DFT results

Task: estimate the r2SCAN+SOC result for a neutral Sr vacancy defect (v(Sr)) (site 1 of 2) in Ti2ScSr3O9 in P-3m1, trigonal (30-atom cell).
Answer: density of electronic states g(E) within roughly 0.4 eV on either side of the Fermi level 0.588 states/eV per atom

Q: What does SevenNet-0 (machine-learned potential) give for CuAg3In4Te8 in Cm?
A: The isotropic shear modulus μ (Hill approximation) is 7.33 GPa, the Young's modulus E in the Hill approximation is 20.50 GPa, the highest Γ-point phonon frequency of the simulation cell is 171.1 cm^-1, the energy relative to the composition-weighted average of AgInTe2 and CuInTe2 in their Pmn21 forms is -0.816 meV per atom, the ν_H is 0.398 and the longitudinal sound velocity v_l (polycrystalline) is 2.770 km s⁻¹.